Computed values

bare Rh(111), Cl atom (bonded to W, and to Rh of the surface; one of 2 alike) of intact adsorbed WCl6, coverage 1.01 per nm²; r²SCAN on r²SCAN+rVV10 geometries (remark: at best metastable, as a reacted form is lower); Q_Bader of Cl (ground state) -0.47 e; Bader atomic charge q(Cl) in the core-hole final state, hole charge counted -0.01 e; core-hole-induced increase in the adsorbate's Bader electron count (overestimates CT) 0.75